Simulation summary

According to vdW-DF-cx, Ce7Ni3 (P6_3mc, #186) (remark: it relaxed far from the starting structure) has a spin moment of Ce of 0.00 μB.
According to r²SCAN+D4, B2CeCo3 (P6/mmm, #191) has a spin moment of Ce of 0.53 μB and a spin moment of Co of 0.71 μB.
When CeIn3 (Pm-3m) is measured, the ordered moment is 0.65 μB (AuCu3 type, for Ce). At the LAK level, CeIn3 (Pm-3m, #221) shows a spin moment of Ce of 1.07 μB.
Experiment gives B6Ce (Pm-3m) an ordered moment of 0.7 μB (CaB6 type, for Ce, 1.3 K). At the vdW-DF2 level, B6Ce (Pm-3m, #221) shows a spin moment of Ce of 0.99 μB.
At the DFT (PBEsol) level, CeSi (Pnma, #62) shows a spin moment of Ce of 0.44 μB.
At the DFT (PBE) level, CeSn3 (Pm-3m, #221) shows a spin moment of Ce of 0.69 μB.
According to RPBE, α-AlCe3 has a spin moment of Ce of 0.61 μB.
When CeCu2Si2 (I4/mmm) is measured, the ordered moment is 0.1 μB (ThCr2Si2 type, for Ce, incommensurate spin-density-wave order, neutron diffraction). According to PBE+D3, CeCu2Si2 (I4/mmm) has a spin moment of Ce of 0.00 μB.
According to r²SCAN+D3, CeClO4W (Pc, #7) has a spin moment of Ce of 0.95 μB.
At the HSE06+D3 level, CeTe3 (Cmcm, #63) shows a spin moment of Ce of 1.00 μB.
According to revPBE+D3, Bi4Ce3Pd3 (I-43d, #220) has a spin moment of Ce of 0.00 μB.
In the lab, CeIn5Rh (P4/mmm) shows an ordered moment of 0.8 μB (for Ce, incommensurate helix, moments in a-b plane). According to hybrid DFT (HSE06), CeIn5Rh (P4/mmm, #123) has a spin moment of Ce of 1.00 μB.
According to rVV10, C15 Laves phase CeIr2 has a spin moment of Ce of 0.00 μB.
At the AM05 level, AsCeRh (Pnma, #62) shows a spin moment of Ce of 0.00 μB.
According to DFT (PBE), CePt2 (Fd-3m, #227) has a spin moment of Ce of 0.68 μB.
At the HSE06+D3 level, Ce2O3 (P-3m1, #164) shows a spin moment of Ce of 0.92 μB.